DFT results

PET-OMat-S (machine-learned potential) run on Al3PAs2 [P3m1], (11-20) surface, 4.0 Å film finished: surface formation energy = 0.60 J/m2
DFT (PBEsol) run on B2 NiAl [Pm-3m], (110) surface, 12.2 Å film finished: surface formation energy = 1.80 J/m2
DFT (PBEsol) run on L12 Ni3Pt [Pm-3m], (111) surface, 4.2 Å film finished: surface formation energy = 2.10 J/m2
PBE+rVV10L run on BeGeAs2 [R3m], (11-20) surface plane, film thickness 3.8 Å (remark: doubtful: it includes the strain energy of another functional's geometry) finished: surface formation energy = 0.70 J/m2
MEAM (force field) run on B2 NiMn [Pm-3m], (110) surface, 12.2 Å film finished: surface formation energy = 0.68 J/m2
DFT (PBEsol) run on orthorhombic ZnGeN2, (100) surface plane, film thickness 8.1 Å finished: surface formation energy = 1.69 J/m2
DFT-LDA run on Zn2SSe [P3m1], (11-20) surface, 7.8 Å film (remark: doubtful: it includes the strain energy of another functional's geometry) finished: surface formation energy = 0.50 J/m2
DFT-LDA run on TiZrSi2 [Pmc2_1], (010) surface plane, film thickness 15.4 Å (remark: doubtful: it includes the strain energy of another functional's geometry) finished: surface formation energy = 2.65 J/m2
PET-OMAD-S (machine-learned potential) run on NbTa2P3 [Amm2], (010) surface plane, film thickness 4.9 Å (remark: doubtful: the cell's symmetry or starting geometry may have kept it from a lower structure) finished: surface formation energy = 2.39 J/m2
DFT (PBE) run on delta-SnAu, (10-10) surface plane, film thickness 11.3 Å finished: surface formation energy = 0.68 J/m2
DFT (PBE) run on zinc-blende AlP [F-43m], (110) surface plane, film thickness 5.8 Å finished: surface formation energy = 0.95 J/m2
DFT (PBE) run on niccolite (NiAs), (11-20) surface plane, film thickness 9.1 Å finished: surface formation energy = 0.88 J/m2